Calculated properties

Br$_{2}$NbSe$_{2}$ (space group C2/m), Te dopant on a Se site (Te$_{\mathrm{Se}}$) (site 1 of 2), substituted fraction x = 1/20 / HSE06+SOC / computed max. energy gap near E$_{F}$: 1.663 eV / computed E$_{LUMO}$ − E$_{HOMO}$: 1.663 eV